First-principles data

## amorphous HfO2 with 6.7 OH per nm², carrying the product of Ru(dmbd)(CO)3 → Ru(dmbd)(CO)2* + CO, reaction Ru(dmbd)(CO)2* + H2 → Ru(dmbd)(CO)(H2)* + CO, 1.19 nm² cell, gas at 10 Pa
transition-state theory on r2SCAN+rVV10 results
remark: not checked against measurements; one patch of a glass that a learned potential made; the ligand could probably leave far faster unaided; the precursor's own reaction is doubtful; with estimated vibrations
log10 of the net rate per site in s⁻¹, ignoring competing reactions (150 °C): -17.2
log10 of the net rate per site in s⁻¹, ignoring competing reactions (250 °C): -13.1
log10 of the net rate per site in s⁻¹, ignoring competing reactions (350 °C): -10.3
log10 of the net rate per site in s⁻¹, ignoring competing reactions (450 °C): -8.2

## TiN(100) (clean surface), reaction Mo(CO)6 → Mo(CO)5* + CO* at a full inhibitor layer of acetylacetone (enol) (bound by Hacac → C5H7O2* + ½ H2; 3.4 per nm²), less one molecule per cell,, in-plane cell area 1.78 nm²
optB88-vdW//r2SCAN+rVV10 results
remark: not checked against measurements; the top may be a constrained point on the way into the layer
transition-state energy (relative to the separated reactants): 0.02 eV
activation barrier (from the adsorbed state): 0.54 eV
shift of the transition-state energy by the inhibitor (inhibited less uninhibited surface, each at its best site): 0.83 eV

## bare W(110), reaction SiH2I2 → SiH2I* + I* at a full inhibitor layer of aniline (bound by aniline → C6H6N* + ½ H2; 2.7 per nm²), less one molecule per cell,, 1.48 nm² cell, gas at 10 Pa
transition-state theory on r2SCAN+rVV10 results
remark: not checked against measurements; an upper limit; its electronic state is in doubt; with estimated vibrations
log10 of the net rate per site in s⁻¹, ignoring competing reactions (250 °C): 4.1
log10 of the net rate per site in s⁻¹, ignoring competing reactions (400 °C): 4.1
log10 of the net rate per site in s⁻¹, ignoring competing reactions (550 °C): 4.0

## a-SiO$_{2}$ (4.1 Si-CH$_{3}$/nm²), reaction Hf(NEtMe)4 → Hf(NEtMe)3* + NEtMe* (opening one of the surface's Si-O bonds; Hf(NEtMe)4 = tetrakis(ethylmethylamido)hafnium), in-plane cell area 1.45 nm²
r2SCAN+rVV10 results
remark: one patch of a glass that a learned potential made; the saddle covers only part of the step; the slab may have a lower form
Bader charge of the reacting Si atom at the transition state: 3.18 e
Bader charge of the reacting O atom at the transition state: -1.59 e
Bader charge of the reacting Hf atom at the transition state: 2.47 e
Bader charge of the reacting N atom at the transition state: -1.42 e

## bare Cu(111) surface, reaction Hf(OiPr)4 → C12H27HfO4* + H* (by C-H scission; Hf(OiPr)4 = tetraisopropoxohafnium) at a full inhibitor layer of acetic acid (bound by AcOH → C2H3O2* + ½ H2; 6.7 per nm²), less one molecule per cell,, surface cell area 1.48 nm², p = 10 Pa
transition-state theory on r2SCAN+rVV10 results
remark: not checked against measurements; assumes that the H is carried off; the inhibitors move aside, over an unknown barrier; with estimated vibrations
log10 of the net rate per site in s⁻¹, ignoring competing reactions (150 °C): 0.8
log10 of the net rate per site in s⁻¹, ignoring competing reactions (250 °C): -0.1
log10 of the net rate per site in s⁻¹, ignoring competing reactions (350 °C): -0.6

## (2×2)-O/Ru(0001) with 1/4 ML of O at hcp sites, reaction Ru(EtCp)2 → C14H17Ru* + H* (by C-H scission, on the surface's metal atoms; Ru(EtCp)2 = bis(ethylcyclopentadienyl)ruthenium) at a full inhibitor layer of (dimethylamino)trimethylsilane (bound by SiMe3(NMe2) → SiC3H9* + C2H6N*; 1.1 per nm²), in-plane cell area 1.76 nm²
r2SCAN+rVV10 results
remark: the inhibitors move aside, over an unknown barrier
Bader charge of the reacting Ru atom at the transition state: 0.31 e
Bader charge of the reacting C atom at the transition state: -0.34 e
Bader charge of the reacting H atom at the transition state: 0.05 e

## Si(100)-(2×1) surface with one NH$_{2}$ and one H per dimer and all NH$_{2}$ groups aligned on one side of the row, reaction N-H* + HfCp(NMe2)3 → N-Hf(C5H5)(NMe2)2* + HNMe2 (HfCp(NMe2)3 = (cyclopentadienyl)tris(dimethylamido)hafnium), in-plane cell area 1.18 nm²
HSE06-D3(BJ)//r2SCAN+rVV10 results
remark: r2SCAN+rVV10 missed its lab check on barriers
activation barrier (from the adsorbed state): 0.56 eV
transition-state energy (relative to the separated reactants): -0.26 eV

## OH-terminated a-MoO$_{3}$ (4.1 OH/nm²) as a model for molybdenum native oxide, reaction Ru(EtCp)2 → C14H17Ru* + H* (by C-H scission, and then H2O leaves to the gas; Ru(EtCp)2 = bis(ethylcyclopentadienyl)ruthenium) at a full inhibitor layer of 3-hexyne (bound by hexyne + H* → C6H11*; 2.7 per nm²), less one molecule per cell,, in-plane cell area 1.46 nm²
rev-vdW-DF2//r2SCAN+rVV10 results
remark: not checked against measurements; one patch of a glass that a learned potential made
reaction energy (from the separated reactants to the adsorbed products): -0.17 eV
reaction energy (from the separated reactants to the separated products): 0.59 eV